Calculated properties

crystal & system & theory & remark & result \\
\hline
the aqueous cleavage of the Si-Ge bond of SiH(GeH3)(SiH3)-GeH3 (a cluster model of SiGe) by HF & 3 further explicit waters, etchant at 1 mol/L, an alternative to the lowest path found, associative path & ωB97M-V/C-PCM//B3LYP-D4 & this method missed its lab check; ωB97M-V's barriers for Ge and SiGe are far above those from measured etch rates & Gibbs energy barrier at 25 °C (largest rise from the reactants or any minimum reached first) 119.8 kJ/mol \\
Cl⁻ attack on a WO2(OH)-OWO2OH cluster representing WO3 with W–O bond rupture in aqueous medium & microsolvated by 3 extra waters, 1 mol/L etchant, metal binds the entering ligand first & r²SCAN-D4/SMD//B3LYP-D4 & this method missed its lab check; the metal has fewer neighbors than in many solids, so may react far more easily than its film; the metal may hold too few waters; ωB97M-V's barriers on metals are below measured ones; forms with a further bridge, which can be much lower, were left out & Gibbs energy barrier at 25 °C (largest rise from the reactants or any minimum reached first) 38.1 kJ/mol; log10 of the Eyring rate per bond in s⁻¹ (25 °C, 1 mol/L of etchant) 6.1 \\